## fluorinated monoclinic HfO2(-111), with 18.3 F per nm², Cl atom (bonded to Zr, and to Hf of the surface) of intact adsorbed ZrCl4, coverage 0.76 per nm²
r2SCAN+rVV10 results
remark: the surface is metastable, as it has a lower form; partly dissociated, with a bond stretched by over 18%
bond length Cl-Zr: 2.84 Å
bond length Cl-Hf (to the surface): 2.53 Å
height above the adsorbate-free surface's top heavy atom: 0.5 Å